First-principles data

[r2SCAN+rVV10//rev-vdW-DF2] H atom transfer from adsorbed CH2CC to the Si-terminated (112) surface of tetragonal MoSi2, leaving CHCC* (remark: the same calculation in rev-vdW-DF2 missed its lab check): activation barrier from the adsorbed reactant = 0.96 eV